First-principles data

## Sr3Zr3In2C2 (space group P-4m2, No. 115)
PET-OMat-S (machine-learned potential) results
remark: without LO-TO splitting
highest phonon wavenumber at q = 0 (without LO–TO splitting): 539 cm-1

## GaAl2P3 (space group P3m1, No. 156), (0001)-plane biaxial strain: -0.8%
LDA results
cell volume per atom: 19.7 A^3/atom

## ScTaO4 (space group Pc, No. 7), biaxially strained by +2% in the (010) plane, cell otherwise fixed
r²SCAN results
remark: doubtful
strain-induced change in total energy: 7.150 meV atom⁻¹

## SnGeO4 (space group I4_1/a, No. 88)
revPBE results
computed direct band gap: 0.459 eV

## CdZnSSe (space group P3m1, No. 156)
GGA-PBEsol results
unit cell dimension a: 4.016 Å
c: 20.19 Å
mass per unit volume: 5.101 g/cm^3
mean distance to the closest neighbouring atom: 2.449 Å

## TiBiFe2O6 (space group R3, No. 146), (0001)-plane biaxial strain: +4.5%
GGA-PBE results
mean density of states in a window of roughly ±0.2 eV centred on EF: 0.624 states/eV per atom
largest local spin magnetic moment μ_spin: 3.452 μB

## Cu3SbTe4 (space group R3m), at 1.5 GPa
GGA-PBE results
unit cell dimension a: 4.217 Å
c: 43.48 Å
mass per unit volume: 6.121 g/cm^3
mean distance to the closest neighbouring atom: 2.586 Å
average first-shell bond length around the Te site: 2.538 Å

## K2TaBiO6 (space group Fm-3m, No. 225)
MACE-MPA-0 (machine-learned potential) results
ΔEf: -2.03 eV per atom

## Cu3TaAs2I2 (space group Cmm2), +1.5% biaxial strain in the (010) plane, other dimensions held
HSE results
computed E_gap: 1.12 eV

## spinel Mg2VO4, non-spin-polarized
r²SCAN results
unit cell dimension a: 8.318 Å
mass per unit volume: 3.776 g/cm^3
mean distance to the closest neighbouring atom: 1.888 Å
lab value: Mg2VO4 (spinel, Fd-3m): density 3.66 g/cm³ (X-ray density); Mg2VO4 (inverse spinel, Fd-3m): a = 8.39 Å

## 2H-MoTe2 (space group P63/mmc), +0.75% biaxial strain in the (0001) plane
optB88-vdW results
remark: doubtful
effective mass of electrons: 0.59 m_0

## BaS2 (space group C2/c, No. 15), +6.75% shear deformation between [100] and [010]
HSE results
computed direct band gap: 2.551 eV